When bulk BaS (NaCl type, Fm-3m) is measured, the smallest direct gap is 3.94 eV (single crystal, 2 K, direct gap at X point). At the PBEsol+D3(BJ) level, rock-salt BaS (110) (film thickness 13.7 Å) shows a calculated Eg^dir of 1.849 eV. According to PBEsol, Au at the Pd position (AuPd) (site 1 of 2) in NaPd3 (I4/mmm) (1 in every 24 substituted) has a lattice constant a of 3.950 Å, a cell length c of 7.910 Å, a ⟨dNN⟩ (dopant site, 12-fold coordination) of 2.812 Å and a relative variation of the volume per atom of 0.620 %. According to HSE06, Ti at the Y position (TiY) in LaYO3 (P3m1) (25% Ti doping, -1.2% biaxial strain in the (0001) plane) has a calculated max. energy gap near EF of 3.248 eV, a calculated energy gap between occupied and unoccupied states of 1.314 eV, a net magnetic moment of the simulation cell (spin only) of 1 μ_B and a maximum site-projected spin moment of 0.544 μ_B. According to PBEsol, Se at the N position (SeN) (site 5 of 5) in HfZr3N4 (P-1) (1 in every 16 substituted) has a lattice constant a of 3.249 Å, a lattice constant b of 7.276 Å, a cell length c of 8.609 Å, a ⟨dNN⟩ (dopant site, 6-fold coordination) of 2.518 Å and a relative variation of the volume per atom of 4.049 %.